compound & symmetry & case & method & remark & result \\
\hline
La + Re system (two neutral atoms in free space) & - & for the lowest-energy unrestricted determinant found & scalar-relativistic r²SCAN & - & net number of unpaired spins (1.2 Å apart) 0.00; net number of unpaired spins (1.3 Å apart) 0.00; net number of unpaired spins (1.4 Å apart) 0.00; net number of unpaired spins (1.5 Å apart) 0.00; net number of unpaired spins (1.6 Å apart) 0.00; net number of unpaired spins (1.8 Å apart) 2 \\
the reaction cyclo[C(CH2CH3)CH2CH2CH2CH]* → cyclo[C(CH2CH3)CH2CH2CHCH]* + H* on Ir(100) & - & - & optB88-vdW//rev-vdW-DF2 & the same calculation in rev-vdW-DF2 missed its lab check & activation barrier from the adsorbed reactant 0.44 eV; energy of the transition state relative to the gas-phase reactant -1.35 eV \\
near-interfacial germanium vacancy in a SiO2/Si0.75Ge0.25 heterostructure ((110) orientation, Si0.75Ge0.25 strained to match Si) & - & 2.9 Å into Si0.75Ge0.25 from interface 1, 1 Ge/3 Si-bonded site, E_F at VBM(Si0.75Ge0.25), Ge reservoir & HISS & one site in one model; the defect moves or rebonds away from this site; not converged with the cell's size; not checked against measurements & formation energy (charge +2) 4.14 eV; formation energy (charge -3) 7.50 eV \\
inward diffusion of F at the Pd(111) surface & - & the most weakly bound atom of an adsorbed layer of 10.1 F atoms/nm² (6 per cell), with the others left on the surface, from its most stable site on the surface to that up to 2.15 Å deep & r²SCAN+rVV10 on rescaled rev-vdW-DF2 geometries & not checked against measurements; metastable, as a structure with a displaced host atom lies lower; the saddle leads to a state with a displaced host atom; not the effective barrier, as the route passes a lower minimum that would trap the atom & energy of the saddle point relative to the starting site (without zero-point energy) 0.41 eV \\
InGaZnO4 & P2/m, monoclinic & lithium substitutional on zinc adjacent to a tungsten substitutional on indium, Ga and Zn ordered in rows, charge +1, spin 1/2, on the In site with 6 O at a mean 2.19 Å, about C1 symmetry, nucleus: In with 6 O at 2.14 to 2.26 Å, 3.34 Å from the atom with the most spin & r²SCAN on HSE06 geometries & sensitive to the k-mesh; the isotropic part lacks core polarization & isotropic ¹¹⁵In hyperfine coupling a 490 MHz; axial ¹¹⁵In hyperfine coupling b (A∥ = a + 2b) 5.32 MHz \\
amorphous indium gallium oxide with an atomic In:Ga ratio of 1:1 & - & Ga atom (bonded to 4 O; 3.91 Å from the defect) at interstitial H (charge -1; as a hydroxyl; nearest metals Ga at 2.4 Å, In at 2.5 Å, In at 2.6 Å, Ga at 2.6 Å and Ga at 2.8 Å) & LAK on r²SCAN geometries & such values missed their lab check; a learned potential made the glass; it may ionize in a larger cell; metals trap two of the electrons, and in HSE06 such forms are almost never as stable as charge +1; includes a lasting rearrangement of the glass & quadrupole coupling C_Q of ⁷¹Ga -10.2 MHz \\
GaN & - & cobalt substitutional on gallium, q = +2, defect density 1×10²⁰ cm⁻³, without phonon-carrier scattering, orientational average & r²SCAN + T-matrix and Boltzmann transport & this method missed its lab check on dopants that give free carriers; the defect's scattering is probably a little low; the change in the bonds probably reaches beyond the atoms calculated & lattice thermal conductivity at 200 K 265 W/(m K); lattice thermal conductivity at 400 K 118 W/(m K); lattice thermal conductivity at 600 K 78.6 W/(m K) \\
SiO2(101) (α-cristobalite, single SiOH: 4.9 nm⁻²) & - & Hf atom (in C7H17HfN2O2; bonded to 2 N and 2 O, and to 2 O of the surface) of the adsorbed product of the step O-Hf(NEtMe)3* + HCOOH → O-Hf(NEtMe)2(O2CH)* + HNEtMe (earlier: Hf(NEtMe)4 binds at O-H and loses NEtMe as HNEtMe), adsorbate coverage of 0.61 per nm² & r²SCAN+rVV10 & the product may have lower forms & shortest bond length Hf-N 2.01 Å; longest bond length Hf-N 2.09 Å; shortest bond length Hf-O 2.23 Å; longest bond length Hf-O 2.33 Å; shortest bond length Hf-O (to the surface) 1.96 Å; longest bond length Hf-O (to the surface) 2.47 Å \\